Simulation summary

Task: estimate the MACE-MPA-0 (machine-learned potential) result for ZrNb3O8 in Pmm2, No. 25.
Answer: formation energy -2.67 eV per atom